Computed values

PBEsol run on GaBN2(11-20) surface (#156), d_slab = 8.6 Å finished: surface energy = 0.63 J/m2
RPBE+D3 run on 4H-stannic sulfide, substitutional As impurity at the S site (AsS) (site 2 of 2), 1/16 substitution finished: calculated gap between filled and empty levels = 0.000 eV
LDA run on Ti2PtNiSi2(100) surface (#31), d_slab = 7.4 Å finished: density of states within about 0.2 eV of the Fermi level = 0.837 states/eV per atom
PBEsol run on Hf2TiC3 (#71) finished: density of states within about 0.4 eV of the Fermi level = 0.158 states/eV per atom
PBE+D3 run on KAg2AsO4 (#121) (remark: doubtful: it includes the strain energy of another functional's geometry) finished: formation energy = -1.04 eV/atom
r²SCAN run on WMoO6 (P4mm), V substituting for Mo, 1 in 4 (remark: doubtful) finished: net spin moment of the cell = 0.047 μB, largest spin moment on one atom = 0.004 μB
PBE run on Cu4SbAs (#99), neutral missing Sb atom (VSb), 24 atoms per supercell finished: density of states within about 0.4 eV of the Fermi level = 0.320 states/eV per atom
LDA run on Sb2SeTe2 (#160), 2D slab, 1-layer-thick film (remark: doubtful) finished: ionization energy = 5.58 eV